We ran r2SCAN with HSE06 band edges on Si(B) in Tb3WO6(BO3) (space group P63) and found that its ZPL position for hole capture by a center of charge 0 is 4.00 eV, its dFC (hole capture, initial charge state 0) is 1.64 eV, its mean phonon energy ħω for hole capture at q = 0 is 85 meV, its lower bound on the HR factor for hole capture at charge 0 is 19.3, its ΔEb (classical, nonradiative hole capture, q = 0) is 0.85 eV and its peak photon energy emitted if hole capture by the 0 charge state is radiative is 2.36 eV.